Si on Ga's site with added H near the interface of Si3N4 on the polar faces of GaN, distance from interface 1 0.8 Å, within GaN, (0001) Ga-face in contact with Si3N4 by HISS (remark: one site in one model; shallow levels aren't counted; its depth differs with its charge) → lowest-energy charge state with the Fermi level at the GaN valence band edge 2 e, q (EF at GaN CBM) 0.00 e
Ga dangling bond (backed by three N) after Cl addition, near the SiO2/GaN(1-100) interface, depth in GaN = 0.6 Å, relative to interface 1 by HISS (remark: one site in one model; shallow levels aren't counted; a lower structure may be missing; the passivant also bonds to other atoms; its depth differs with its charge) → lowest-energy charge state with the Fermi level at the GaN valence band edge 2 e, q (EF at GaN CBM) 0.00 e